Calculated properties

Formula & Case & Functional & Remark & Result \\
\hline
gaseous Ti(C5Me5)(OMe)2 & name: dimethoxo(pentamethylcyclopentadienyl)titanium & PBE0-D3(BJ)//ωB97X-D3(BJ) & not checked against measurements; a ground state's spin is unsure; more diffuse functions might bind the anion more; the ion is at best metastable & AEA -0.17 eV; anion VDE -0.07 eV \\
gaseous Hf(SiH3)(OMe)3 & name: trimethoxo(silyl)hafnium & B2GP-PLYP-D3(BJ)//ωB97X-D3(BJ) & not checked against measurements; the ion is at best metastable; a dipole-bound anion wouldn't show in this basis & AEA -0.31 eV \\
gaseous Mo(PMe3)2 & name: bis(trimethylphosphine)molybdenum & B2GP-PLYP-D3(BJ)//ωB97X-D3(BJ) & not checked against measurements; a ground state's spin is unsure; more diffuse functions might bind the anion more; the ion is at best metastable & AEA -0.11 eV; anion VDE 0.21 eV \\
gaseous IrCp(C4H6) & name: (butadiene)(cyclopentadienyl)iridium & r2SCAN-D4//ωB97X-D3(BJ) & not checked against measurements; the ion is at best metastable & adiabatic electron affinity (rearranged anion) -0.58 eV; vertical detachment energy (VDE) of the structurally rearranged anion 1.37 eV \\
gaseous InF2(PMe3) & name: difluoro(trimethylphosphine)indium & ωB97M-V//ωB97X-D3(BJ) & not checked against measurements & AEA 2.38 eV \\
gaseous Se(iPr)2 & name: diisopropylselenium & PBE0-D3(BJ)//ωB97X-D3(BJ) & not checked against measurements; the ion is at best metastable & EA_ad (anion is a loosely bound fragment complex) -0.40 eV; vertical detachment energy (VDE) of the anion as a loosely bound fragment complex 1.93 eV \\
gaseous Nb(OH)3 & name: trihydroxoniobium & CCSD(T)//ωB97X-D3(BJ) & not checked against measurements; a ground state's spin is unsure; spin-contaminated & AEA 0.42 eV \\
gaseous SiH3Br & name: bromosilane & CCSD(T)//ωB97X-D3(BJ) & not checked against measurements; the ion is at best metastable & AEA -0.06 eV; anion VDE 1.92 eV \\
gaseous MnOF2 & name: difluorooxomanganese & ωB97M-V//ωB97X-D3(BJ) & not checked against measurements & AEA 3.10 eV \\
gaseous AlMe2(CH2tBu) & name: dimethyl(neopentyl)aluminium & PBE0-D3(BJ)//ωB97X-D3(BJ) & not checked against measurements; the ion is at best metastable & AEA 0.08 eV; anion VDE 0.84 eV \\
gaseous Ir(PF3) & name: (trifluorophosphine)iridium & PBE0-D3(BJ)//ωB97X-D3(BJ) & not checked against measurements; includes a large, rough spin-orbit shift; a ground state's spin is unsure & AEA 1.15 eV; anion VDE 1.36 eV \\
gaseous SnMe3(NH2) & name: amidotrimethyltin & ωB97M-V//ωB97X-D3(BJ) & not checked against measurements; the ion is at best metastable & AEA -0.61 eV; anion VDE 0.65 eV \\
gaseous GaMe2(NEt2) & name: (diethylamido)dimethylgallium & PBE0-D3(BJ)//ωB97X-D3(BJ) & not checked against measurements; the ion is at best metastable & AEA -0.18 eV; anion VDE 0.60 eV \\
gaseous Ru(PhEt)(chd) & name: (1,3-cyclohexadiene)(ethylbenzene)ruthenium & r2SCAN-D4//ωB97X-D3(BJ) & not checked against measurements; the ion is at best metastable & AEA -0.42 eV; anion VDE 0.33 eV \\
gaseous ZnEt(OH) & name: ethyl(hydroxo)zinc & PBE0-D3(BJ)//ωB97X-D3(BJ) & not checked against measurements; the ion is at best metastable & AEA -0.13 eV; anion VDE 0.44 eV \\
gaseous CoH & name: cobalt monohydride & PBE0-D3(BJ)//ωB97X-D3(BJ) & not checked against measurements; a ground state's spin is unsure & AEA 0.64 eV; anion VDE 0.71 eV \\